First-principles data

cubic UTi2 (space group #227) by DFT-LDA -> softest optical mode frequency at q = 0 (negative if unstable) 74.40 cm^-1
trigonal ordered SnTe0.25S1.75 (space group #156), ε_biax = +3% in the (0001) plane, all other strains zero by rVV10 -> softest optical mode frequency at q = 0 (negative if unstable) 59.45 cm^-1
orthorhombic carbon ditelluride (space group #60), pressure: 1 GPa by rVV10 -> softest optical mode frequency at q = 0 (negative if unstable) 13.44 cm^-1
tetragonal CaNb2In4 (space group #139) by GGA-PBEsol -> softest optical mode frequency at q = 0 (negative if unstable) 73.26 cm^-1
trigonal AgNi2InSb (space group #156) by GGA-PBEsol -> softest optical mode frequency at q = 0 (negative if unstable) 88.88 cm^-1
hexagonal Fe2GaC (space group #194) by GGA-PBEsol (remark: not the ground state) -> softest optical mode frequency at q = 0 (negative if unstable) 70.27 cm^-1
monoclinic La4Al3Cd (space group #12) by PET-OMAD-S (machine-learned potential) -> softest optical mode frequency at q = 0 (negative if unstable) 73.68 cm^-1
orthorhombic Ni2AgSn (space group #40) by GGA-PBEsol -> softest optical mode frequency at q = 0 (negative if unstable) 47.05 cm^-1
CoSnNi6 (space group P4/mmm) by MACE-MPA-0 (machine-learned potential) -> softest optical mode frequency at q = 0 (negative if unstable) 73.12 cm^-1
hexagonal MnGa2Al6 (space group #189) by GGA-PBEsol -> softest optical mode frequency at q = 0 (negative if unstable) 86.81 cm^-1
orthorhombic Co5Ni (space group #65) by EAM (force field) -> softest optical mode frequency at q = 0 (negative if unstable) 178.2 cm^-1
orthorhombic Mn3Ni5 (space group #65) by MEAM (force field) (remark: doubtful: it relaxed to a cell whose proportions differ from the given one's by over 8%) -> softest optical mode frequency at q = 0 (negative if unstable) 144.6 cm^-1
tetragonal Mg2ZrRu4Ge (space group #123) by GGA-PBEsol -> softest optical mode frequency at q = 0 (negative if unstable) 97.11 cm^-1
trigonal Fe2Al3 (space group #164) by GGA-PBEsol (remark: not the ground state) -> softest optical mode frequency at q = 0 (negative if unstable) 125.7 cm^-1
tetragonal MgB2GeN4 (space group #121) by GGA-PBEsol -> softest optical mode frequency at q = 0 (negative if unstable) 312.4 cm^-1, mean electronic dielectric constant ε∞ 5.376, orientationally averaged refractive index in the long-wavelength limit 2.318, optical anisotropy Δn (ne − no) 0.098
tetragonal ScPtAu2 (space group #123) by GGA-PBEsol -> softest optical mode frequency at q = 0 (negative if unstable) 82.77 cm^-1
orthorhombic Hf2NbIn (space group #63) by PET-OMat-S (machine-learned potential) -> softest optical mode frequency at q = 0 (negative if unstable) 69.82 cm^-1
orthorhombic Co2PtCu (space group #47) by DFT-LDA -> softest optical mode frequency at q = 0 (negative if unstable) 114.8 cm^-1
monoclinic HgHO (space group #12) by vdW-DF2 -> softest optical mode frequency at q = 0 (negative if unstable) 26.64 cm^-1
orthorhombic Fe2Co3PdNi2 (space group #65) by PET-OMat-S (machine-learned potential) -> softest optical mode frequency at q = 0 (negative if unstable) 123.3 cm^-1
hexagonal titanium(II) sulfide (space group #194) by r²SCAN -> softest optical mode frequency at q = 0 (negative if unstable) 244.8 cm^-1
tetragonal Hf2OsIn (space group #123) by GGA-PBEsol -> softest optical mode frequency at q = 0 (negative if unstable) 67.63 cm^-1
Ga5PAs3Sb (space group Imm2) by PET-OMAD-S (machine-learned potential) -> softest optical mode frequency at q = 0 (negative if unstable) 51.42 cm^-1
Ag2MnI6 (space group Fm-3m) by GGA-PBEsol -> softest optical mode frequency at q = 0 (negative if unstable) -90.30 cm^-1